r2SCAN molecular dynamics predicts that one impact of a neutral 50 eV Ar atom on Br/Si(100)-(2×1) (two Br per dimer, one on each atom) (incident at 30° from the normal, on a line that passes 1.79 Å from Br 2.1 Å above the top and 1.40 Å from Si at the top, slab at 0 K, depths below the host's highest atom, negative above it) (remark: one trajectory, not a mean) has an increase in potential energy at t = 26.7 fs of 4.37 eV, an increase in potential energy at t = 31.2 fs of 4.11 eV, an increase in potential energy at t = 47.9 fs of 24.97 eV, an increase in potential energy at t = 192.5 fs of 30.70 eV, an increase in potential energy at t = 322.7 fs of 16.30 eV and an increase in potential energy at t = 418.1 fs of 16.68 eV.
r2SCAN molecular dynamics gives the recoil ejection of TiF from the surface of clean TiN(100) after replacing N with 3 F at 1.4 nm⁻² (outward normal recoil of the entire TiF group, E = 8.397 eV (4 Ti-N + 1 Ti-F bonds to the substrate, Ti depth 1.79 Å from the topmost atom), 0.71 nm² lateral cell, 0 K, 1 trajectory) an increase in potential energy at t = 10.41 fs of 0.67 eV, an increase in potential energy at t = 22.28 fs of 1.99 eV, an increase in potential energy at t = 35.51 fs of 3.66 eV, an increase in potential energy at t = 50.51 fs of 4.91 eV, an increase in potential energy at t = 70.16 fs of 5.68 eV and an increase in potential energy at t = 92.61 fs of 6.29 eV.
r2SCAN molecular dynamics predicts that one impact of a neutral 25 eV Ar atom on hydroxylated monoclinic HfO2(-111), with 2.3 terminal OH and 2.3 bridging OH per nm², after adding 6.1 HF per nm² (along the surface normal, aiming point 0.1 Å from the uppermost Hf atom, trajectory missing H 0.9 Å above the top by 1.56 Å and H 0.8 Å above the top by 1.62 Å, 0 K slab, depth d > 0 below the host's highest atom, d < 0 above it) (remark: the total energy wasn't well conserved; one trajectory, not a mean) has an increase in potential energy at t = 1.2 fs of -0.02 eV, an increase in potential energy at t = 7.1 fs of 0.12 eV, an increase in potential energy at t = 13 fs of 1.08 eV, an increase in potential energy at t = 19 fs of 5.60 eV, an increase in potential energy at t = 22.9 fs of 9.25 eV and an increase in potential energy at t = 28.7 fs of 13.01 eV.
r2SCAN molecular dynamics gives one impact of a neutral 25 eV Ar atom on β-Si3N4(0001) with 6.0 OH and 6.0 NH per nm² (incident along the normal, on a line that passes 1.51 Å from H 1.1 Å above the top and 0.44 Å from H 0.5 Å above the top, slab at 0 K, depths below the host's highest atom, negative above it) (remark: one trajectory, not a mean) an increase in potential energy at t = 1.2 fs of -0.03 eV, an increase in potential energy at t = 7.1 fs of 0.07 eV, an increase in potential energy at t = 13 fs of 1.02 eV, an increase in potential energy at t = 19 fs of 4.90 eV, an increase in potential energy at t = 24.9 fs of 9.90 eV and an increase in potential energy at t = 26.6 fs of 10.55 eV.
r2SCAN molecular dynamics predicts that one impact of a neutral 5 eV Cl atom on amorphous SiO2 with 1.4 free OH per nm² (incident along the normal, aimed at a point 0.1 Å from the highest Si atom, on a line that passes 1.28 Å from O at the top and 1.96 Å from H 0.1 Å above the top, slab at 0 K, depths below the host's highest atom, negative above it) (remark: the total energy wasn't well conserved; one trajectory, not a mean; a learned potential made the glass) has an increase in potential energy at t = 442.1 fs of 1.31 eV.